Computed values

Ti3AlC2 (space group P63/mmc) (-1% biaxial strain in the (0001) plane) was studied in PBEsol, where its V/N equals 12.2 Å3/atom.

Within PBE, Si4GeC3 (space group P-43m) (biaxially strained by -3% in the (110) plane) is found to have a density of states N(E) averaged over approximately EF ± 0.2 eV of 0.127 states/eV per atom and an average in-plane normal stress (+ tensile, − compressive) of -11.32 GPa.

1T-hafnium diselenide (space group P-3m1) (biaxially strained by -1.6% in the (0001) plane) was studied in optB88-vdW, where its lowest zone-center optical phonon frequency (negative if imaginary) equals 91.97 1/cm.

In2CTe (space group R-3m) was studied in PET-OMAD-S (machine-learned potential), where its formation energy equals 0.61 eV atom⁻¹.

Within revPBE+D3(BJ), PbCdSSe (space group P3m1) is found to have a calculated electronic band gap of 0.19 eV.

Ti3NO3 (space group R-3m) was studied in MACE-MPA-0 (machine-learned potential), where its single-crystal elastic constant C44 equals 47.80 GPa.

WVO4 (tungsten vanadium oxide) (space group P21/c) was studied in LDA, where its magnetization M equals 0.33 Bohr magnetons per atom.

KScTi2O6 (potassium scandium titanium oxide) (space group I-42m) was studied in PBEsol, where its V/N equals 10.9 Å3/atom.